At the r²SCAN level, Eu2GaO3F (P4/nmm) shows a magnetisation of 1.71 T and a spin polarisation at Fermi level of 91 %.